Crystal	Space group	Theory	G [GPa]	Young's modulus of elasticity [GPa]
SiAs2Se4	P4_2/m, no. 84	r2SCAN+rVV10	7	18